DFT results

compound  system  functional  remark  ΔBE(Hf 4f7/2) vs. the substrate peak [eV]
pristine monoclinic HfO2(-111)  surface Hf atom (bonded to 6 O, and to O of the adsorbate; 1.4 Å below the adsorbate-free surface's top heavy atom) beside adsorbed atomic O, coverage 0.76 per nm²  PBEsol ΔSCF on r2SCAN+rVV10 geometries  its lab check passed, but had no case like this; less sure for a transition metal in a compound  0.27